Simulation summary

At the r2SCAN level, In2Mg5 in C2/m, no. 12 (remark: doubtful: it includes the strain energy of another functional's geometry) shows a formation energy from the elements of -0.12 eV atom⁻¹.